Simulation summary

Compound; Case; Functional; Remark; Result
a-SiO2 (4.1 OH/nm²); "MoCl5 adsorbed on a full inhibitor layer of butyltrihydroxysilane (bound by Si(nBu)(OH)3 + H* → SiC4H11O2* + H2O; 2.8 per nm²), at a gas pressure of 10 Pa, in a 1.45 nm² simulation cell"; transition-state theory on optB88-vdW//r2SCAN+rVV10; "not checked against measurements; one patch of a glass that a learned potential made; the slab has a lower form; with estimated vibrations"; log₁₀ of the equilibrium fractional surface coverage of the undissociated molecule at 400 °C, reactions excluded -4.2
bare W(110); "Mo(CO)6 adsorbed on a full inhibitor layer of acetylacetone (enol) (bound by Hacac → C5H7O2* + ½ H2; 2.7 per nm²), less one molecule per cell,, 1.48 nm² cell, gas at 10 Pa"; transition-state theory on rev-vdW-DF2//r2SCAN+rVV10; "not checked against measurements; the adsorbed molecule has taken so much charge that it has all but reacted; with estimated vibrations"; log₁₀ of the equilibrium fractional surface coverage of the undissociated molecule at 250 °C, reactions excluded 0.0
clean Ru(0001); "tetrakis(dimethylamido)hafnium adsorbed on a full inhibitor layer of methoxytrimethylsilane (bound by SiMe3(OMe) → SiC4H11O* + ½ H2; 2.5 per nm²), less one molecule per cell,, at a gas pressure of 10 Pa, in a 1.57 nm² simulation cell"; transition-state theory on rev-vdW-DF2//r2SCAN+rVV10; "not checked against measurements; with estimated vibrations"; log₁₀ of the equilibrium fractional surface coverage of the undissociated molecule at 250 °C, reactions excluded -9.7
β-Si3N4(0001) with 6.0 OH/nm² and 6.0 NH/nm²; dicarbonyl(cyclopentadienyl)(ethyl)ruthenium adsorbed, at a gas pressure of 10 Pa, in a 1.50 nm² simulation cell; transition-state theory on ωB97M-V//r2SCAN+rVV10; "not checked against measurements; the slab has a lower form"; log₁₀ of the equilibrium fractional surface coverage of the undissociated molecule at 250 °C, reactions excluded -7.2
bare (100) face of TiN; "RuO4 adsorbed on a full inhibitor layer of pyrrole (bound by pyrrole → C4H4N* + ½ H2; 3.9 per nm²), at a gas pressure of 10 Pa, in a 1.78 nm² simulation cell"; transition-state theory on rev-vdW-DF2//r2SCAN+rVV10; "not checked against measurements; the inhibitors move aside, over an unknown barrier; with estimated vibrations"; log₁₀ of the equilibrium fractional surface coverage of the undissociated molecule at 250 °C, reactions excluded 0.0